DFT results

1. HfTaNbN3 in I4mm, on the lattice of HfTaNbC3: GGA-PBEsol mean nearest-neighbour (NN) spacing 2.192 Å, ⟨d_NN⟩ (N site, 6-fold coordination) 2.250 Å
2. CdHgTe2 in P-4m2, tetragonal, +2% (100) biaxial strain, out-of-plane dimension fixed: GGA-PBEsol mean nearest-neighbour (NN) spacing 2.851 Å, distance from tellurium to the closest atom in its first coordination shell 2.847 Å, longest Te–X distance (X = first-shell neighbor) 2.863 Å
3. IrNi3Ge2Si2 in Pm, monoclinic, +3% (001) biaxial strain, out-of-plane dimension fixed: GGA-PBE mean nearest-neighbour (NN) spacing 2.379 Å, distance from silicon to the closest atom in its first coordination shell 2.334 Å, longest Si–X distance (X = first-shell neighbor) 2.866 Å
4. TiGaAl in I4_1md, tetragonal, +3% strain along the [001] axis, no transverse cell relaxation: GGA-PBEsol mean nearest-neighbour (NN) spacing 2.701 Å, distance from titanium to the closest atom in its first coordination shell 2.703 Å, longest Ti–X distance (X = first-shell neighbor) 3.087 Å
5. BaCaHf2O6 in Amm2, orthorhombic, keeping the BaCaTi2O6 lattice: GGA-PBEsol mean nearest-neighbour (NN) spacing 2.055 Å, ⟨d_NN⟩ (Hf site, 5-fold coordination) 1.970 Å
6. In3Ga2AlSb6 in Cm, +1.5% biaxial strain in the (001) plane, other dimensions held: GGA-PBEsol mean nearest-neighbour (NN) spacing 2.731 Å, distance from aluminum to the closest atom in its first coordination shell 2.684 Å, longest Al–X distance (X = first-shell neighbor) 2.738 Å
7. TiNiSn in F-43m, on the lattice of HfNiSn: GGA-PBEsol mean nearest-neighbour (NN) spacing 2.613 Å, ⟨d_NN⟩ (Ti site, 4-fold coordination) 2.613 Å
8. Ru5Pt3 in P-6m2, hexagonal, +2% (0001) biaxial strain, out-of-plane dimension fixed: r²SCAN mean nearest-neighbour (NN) spacing 2.678 Å, distance from ruthenium to the closest atom in its first coordination shell 2.610 Å, longest Ru–X distance (X = first-shell neighbor) 2.780 Å
9. LaAgO2 in P-6m2, hexagonal, -4.5% (0001) biaxial strain, out-of-plane dimension fixed: GGA-PBE mean nearest-neighbour (NN) spacing 2.317 Å, distance from silver to the closest atom in its first coordination shell 2.317 Å, longest Ag–X distance (X = first-shell neighbor) 2.405 Å
10. LiIr in P-6m2, hexagonal, under +2.25% shear between [0001] and [11-20]: GGA-PBEsol mean nearest-neighbour (NN) spacing 2.638 Å, distance from iridium to the closest atom in its first coordination shell 2.638 Å, longest Ir–X distance (X = first-shell neighbor) 2.686 Å
11. CdZn3S4 in Pm, monoclinic, keeping the CdZn3Se4 lattice: GGA-PBEsol mean nearest-neighbour (NN) spacing 2.451 Å, ⟨d_NN⟩ (S site, 4-fold coordination) 2.489 Å
12. Sc2YN3 in C2/m, monoclinic, keeping the Sc2InN3 lattice: GGA-PBEsol mean nearest-neighbour (NN) spacing 2.228 Å, ⟨d_NN⟩ (Y site, 6-fold coordination) 2.306 Å